- elementary step cyclo[C(CHC)CH(O)CHCHCHCH]* + O* -> cyclo[C(CHC)CH(O)CHCCHCH]* + OH* on the Ru(10-11) surface: rev-vdW-DF2 transition-state C–H bond length for the bond being broken 1.53 Å, hydrogen-oxygen distance in the activated complex (bond being formed) 1.18 Å, transition-state imaginary-mode wavenumber with immobile slab atoms, sign dropped 1349 1/cm, net adsorbate charge at the transition state from Bader analysis -2.15 e, ΔZPE‡ (forward) -0.16 eV